fluorite-type CoSi<sub>2</sub> [Fm-3m, No. 225], Rh<sub>Si</sub>, 1 in 16 by PBEsol => ΔE<sub>sub</sub> 0.86 eV
monoclinic GaIn<sub>2</sub>AlMg<sub>10</sub>Ca<sub>2</sub> [C2, No. 5] by HISS (remark: doubtful: the cell and its end members may not have kept one structure) => enthalpy of mixing ΔH<sub>mix</sub> from the C2/c end members CaMg<sub>5</sub>InGa and CaMg<sub>5</sub>AlIn 1.823 meV atom⁻¹
tetragonal CaBaSb [P4/nmm, No. 129], (100) surface plane, 9.9 Å film by r2SCAN (remark: doubtful) => geometric slab thickness excluding atomic radii 8.507 angstrom
orthorhombic Mn<sub>2</sub>CuCrO<sub>4</sub>F<sub>4</sub> [Immm, No. 71] by r2SCAN+rVV10 => D(E) averaged from about 0.4 eV below to about 0.4 eV above E<sub>F</sub> 0.298 states/eV per atom, spin polarization around the Fermi energy 94.37 %, max. atomic spin moment m<sub>s</sub> 3.401 μB, enthalpy of mixing ΔH<sub>mix</sub> from the Cmmm end members CuMnO<sub>2</sub>F<sub>2</sub> and CrMnO<sub>2</sub>F<sub>2</sub> 11.26 meV atom⁻¹
InGeTe3, sheet by r2SCAN => IP 5.56 eV
tetragonal Ti<sub>4</sub>O<sub>5</sub> [I4/m, No. 87], Ag<sub>Ti</sub>, 1 in 16 by AM05 => D(E) averaged from about 0.4 eV below to about 0.4 eV above E<sub>F</sub> 0.383 states/eV per atom
Zr5Sb3Se [P63/mcm], P substituting for Se, 1 in 4 by SOGGA => ΔE<sub>sub</sub> -0.53 eV
tetragonal FeYSi [P4/nmm, No. 129], La<sub>Y</sub>, 1 in 8 by r2SCAN => lattice parameter a 4.048 angstrom, cell parameter along the c axis 6.528 angstrom, avg. dopant–NN distance (10 neighbors) 3.080 angstrom, relative change in volume per atom 1.619 %
MoCuAl2 [P4/mmm], neutral Cu vacancy, 32-atom cell by r2SCAN => D(E) averaged from about 0.4 eV below to about 0.4 eV above E<sub>F</sub> 0.380 states/eV per atom, spin polarization around the Fermi energy 26.50 %, max. atomic spin moment m<sub>s</sub> 0.592 μB
rhombohedral In<sub>3</sub>Mg<sub>2</sub> [R-3m, No. 166] by PET-MAD-S 1.6 (machine-learned potential) (remark: without LO-TO splitting) => ω<sub>max</sub>(Γ) 231 cm-1
tetragonal Nb<sub>5</sub>S<sub>2</sub> [I4/mmm, No. 139], neutral V<sub>Nb</sub> (4-fold site), 35-atom cell by HSE06 => D(E) averaged from about 0.4 eV below to about 0.4 eV above E<sub>F</sub> 0.520 states/eV per atom
orthorhombic PdLaMg<sub>2</sub> [Cmcm, No. 63], (010) surface plane, 10.4 Å film by PBEsol => specific surface energy 0.98 J/m^2
WCo3Al2 [P4/mmm], (110) surface, 5.8 Å film by HSE06 => work function 4.70 eV
tetragonal BiPd<sub>6</sub>Mn [P4/mmm, No. 123] by HSEsol => D(E) averaged from about 0.4 eV below to about 0.4 eV above E<sub>F</sub> 0.428 states/eV per atom, spin polarization around the Fermi energy -8.87 %, max. atomic spin moment m<sub>s</sub> 4.485 μB
orthorhombic Hg<sub>3</sub>STe<sub>2</sub> [Imm2, No. 44], (100) surface plane, 8.9 Å film by vdW-DF-cx => electron affinity (EA) 4.49 eV
orthorhombic Sc<sub>2</sub>SSe<sub>2</sub> [Immm, No. 71] by TM => theoretical largest eigenvalue gap in the neighborhood of the Fermi level 0.543 eV, theoretical E<sub>gap</sub> (HOMO-LUMO) 0.543 eV
rhombohedral Pb<sub>4</sub>SSe<sub>2</sub>Te [R3m, No. 160], neutral Se<sub>Te</sub>, 32-atom cell, from the pure elements by r2SCAN => formation energy -0.33 eV
orthorhombic VOF [Pnma, No. 62], (001) surface plane, 10.3 Å film by HSE06 => magnetic moment per atom 0.67 μB per atom
monoclinic HfZn<sub>2</sub>O<sub>4</sub> [C2/m, No. 12] by HSE06 => theoretical largest eigenvalue gap in the neighborhood of the Fermi level 4.547 eV, theoretical E<sub>gap</sub> (HOMO-LUMO) 4.547 eV
cubic SnNb<sub>3</sub>, Ta<sub>Nb</sub>, 1 in 24 by r2SCAN (remark: doubtful: the cells may differ in a second way, such as a distortion that only some of them made, so their differences needn't come from the stated change) => avg. dopant–NN distance (14 neighbors) 3.069 angstrom
tetragonal Pd<sub>2</sub>Pt<sub>9</sub>Ti [P4/mmm, No. 123], Ni<sub>Pd</sub>, 1 in 4 by PBEsol => D(E) averaged from about 0.4 eV below to about 0.4 eV above E<sub>F</sub> 1.147 states/eV per atom, spin polarization around the Fermi energy -5.62 %, total magnetic moment per cell 0.907 μB, max. atomic spin moment m<sub>s</sub> 0.612 μB
orthorhombic Pd<sub>2</sub>Mg [Pnma, No. 62], (001) surface plane, 8.1 Å film by r2SCAN => specific surface energy 1.50 J/m^2
monoclinic Ti<sub>2</sub>La<sub>2</sub>O<sub>7</sub> [C2/m, No. 12], (110) surface plane, 5.8 Å film by HSE06 => specific surface energy 0.81 J/m^2
orthorhombic IrNiCuS<sub>4</sub> [Imma, No. 74], Al<sub>Ir</sub>, 1 in 4 by r2SCAN+SOC => D(E) averaged from about 0.4 eV below to about 0.4 eV above E<sub>F</sub> 0.421 states/eV per atom
MnFe6Al5, (010) film, about 12 Å thick ({110} on the underlying cubic axes), with Sn for the outermost Al by PBEsol => D(E) averaged from about 0.2 eV below to about 0.2 eV above E<sub>F</sub> 0.977 states/eV per atom, spin polarization around the Fermi energy -21.09 %, max. atomic spin moment m<sub>s</sub> 1.806 μB
monoclinic BAl<sub>3</sub>N<sub>2</sub>As<sub>2</sub> [Cm, No. 8] by rMS-RPBEl => D(E) averaged from about 0.4 eV below to about 0.4 eV above E<sub>F</sub> 0.039 states/eV per atom
orthorhombic InAl<sub>3</sub>Ti<sub>6</sub>Hf<sub>6</sub> [Fmm2, No. 42] by r2SCAN => formation energy per atom -0.20 eV per atom
trigonal ordered InTe<sub>0.5</sub>Se<sub>0.5</sub> [P-3m1, No. 164] by TASK => theoretical direct gap E<sub>g</sub>,dir 1.323 eV
monoclinic AlGaInSb<sub>3</sub> [P2, No. 3], Tl<sub>In</sub>, 1 in 4 by r2SCAN => theoretical largest eigenvalue gap in the neighborhood of the Fermi level 0.466 eV, theoretical E<sub>gap</sub> (HOMO-LUMO) 0.466 eV
Y8RuCu2 [C2/m], (110) surface, 9.6 Å film by WC (remark: doubtful: it includes the strain energy of another functional's geometry) => specific surface energy 1.31 J/m^2
tetragonal Ga<sub>3</sub>Au<sub>4</sub>La<sub>2</sub>Sb [P-4m2, No. 115], As<sub>Sb</sub>, 1 in 4 by PBEsol => D(E) averaged from about 0.4 eV below to about 0.4 eV above E<sub>F</sub> 0.501 states/eV per atom
tetragonal Au<sub>2</sub>Nb [I4/mmm, No. 139] by OFR2 => theoretical band-gap energy 0.00 eV